Calculated properties

Formula; Symmetry; System; Functional; Remark; Result
MgLaRu2Ge2; P4mm; -; r²SCAN+SOC; -; density of states within about 0.4 eV of the Fermi level 0.391 states/eV per atom
Ti3Pt; Pm-3n; substitutional Cd on the Ti site (Cd_Ti), 8.33% Cd; TASK; -; density of states within about 0.4 eV of the Fermi level 0.975 states/eV per atom
PdAl4Si; I41/amd; -; BEEF-vdW; -; density of states within about 0.4 eV of the Fermi level 0.278 states/eV per atom
palladium sulfide; P-3m1; neutral S-site vacancy (V_S), under +2% of biaxial strain in the (0001) plane, 36-atom cell; TPSS; -; density of states within about 0.4 eV of the Fermi level 0.570 states/eV per atom
C15 TiCo2; Fd-3m; Fe substituting for Co, 1 in 16; optB88-vdW; -; "density of states within about 0.4 eV of the Fermi level 1.397 states/eV per atom; spin polarisation near the Fermi level -1.83 %; largest spin moment on one atom 0.559 μB"
HfTiMoCu; P4mm; -; hybrid DFT (HSE06); -; density of states within about 0.4 eV of the Fermi level 0.713 states/eV per atom
CoNi3Mn4; Im-3m; -; revTPSS; -; "density of states within about 0.4 eV of the Fermi level 0.485 states/eV per atom; spin polarisation near the Fermi level -13.53 %; largest spin moment on one atom 3.512 μB"
Pt7Cu; Fm-3m; substitutional In on the Cu site (In_Cu), 1 in 4; r²SCAN+SOC; -; density of states within about 0.4 eV of the Fermi level 1.020 states/eV per atom
MgRhSi2; Cmcm; neutral Si-site vacancy (V_Si), 32-atom cell; hybrid DFT (HSE06); -; density of states within about 0.4 eV of the Fermi level 0.232 states/eV per atom
La2Ni2GeSi; P-6m2; -; DFT (r2SCAN); -; density of states within about 0.4 eV of the Fermi level 0.869 states/eV per atom
HfZr3V4C6N2; Pm; -; DFT (r2SCAN); doubtful: the cells may differ in a second way, such as a distortion that only some of them made, so their differences needn't come from the stated change; "density of states within about 0.4 eV of the Fermi level 0.400 states/eV per atom; energy of mixing from Hf2V2C3N and Zr2V2C3N in the R-3m structure 0.339 meV/atom"
TiPd7; Fm-3m; neutral Ti-on-Pd antisite (next to 10 Pd and 2 Ti), 32-atom cell; TM; -; density of states within about 0.4 eV of the Fermi level 0.883 states/eV per atom
Sr2Al3Sn; R-3m; substitutional Na on the Sr site (Na_Sr), 1 in 8; DFT-PBEsol; -; density of states within about 0.4 eV of the Fermi level 0.427 states/eV per atom
A15 Nb3Ir; -; substitutional Lu on the Ir site (Lu_Ir), 12.5% Lu; hybrid DFT (HSE06); -; density of states within about 0.4 eV of the Fermi level 0.571 states/eV per atom
PdGa4Al; I4/mcm; Cd substituting for Al, 25% Cd; DFT (r2SCAN); doubtful; density of states within about 0.4 eV of the Fermi level 0.278 states/eV per atom
ZrRhAl5; P4/mmm; -; MS-PBEl; -; density of states within about 0.4 eV of the Fermi level 0.318 states/eV per atom
Ti5Sn3; P63/mcm; substitutional Lu on the Sn site (Lu_Sn), 1 in 12; SCAN+rVV10; -; density of states within about 0.4 eV of the Fermi level 0.911 states/eV per atom
CaYRh4Ge4; Cmmm; substitutional Co on the Rh site (Co_Rh), 1 in 12; DFT (r2SCAN); -; density of states within about 0.4 eV of the Fermi level 0.433 states/eV per atom
Zr4Bi3; I-43d; neutral Zr-site vacancy (V_Zr), 28-atom cell; HSE12s; -; density of states within about 0.4 eV of the Fermi level 0.639 states/eV per atom
RbMnP; P4/nmm; neutral Mn vacancy, 24-atom cell; DFT-PBEsol; doubtful: the run may have ended in a false, metastable or unconverged electronic or spin state; "density of states within about 0.4 eV of the Fermi level 0.703 states/eV per atom; spin polarisation near the Fermi level -24.91 %; net spin moment of the cell 10.5 μB; largest spin moment on one atom 2.335 μB"
CaLaPt4; F-43m; -; DFT (LDA); -; density of states within about 0.4 eV of the Fermi level 0.593 states/eV per atom
Sc5Ge3; P63/mcm; substitutional Nb on the Sc site (Nb_Sc) (8-fold site), 5% Nb; hybrid DFT (HSE06); -; density of states within about 0.4 eV of the Fermi level 0.436 states/eV per atom
YAu6Al; C2/m; neutral Au-on-Y antisite, 32-atom cell; hybrid DFT (HSE06); -; density of states within about 0.4 eV of the Fermi level 0.269 states/eV per atom
Ti2PdSi2; P4/mbm; neutral Ti-site vacancy (V_Ti), 30-atom cell; HSE12s; -; density of states within about 0.4 eV of the Fermi level 0.414 states/eV per atom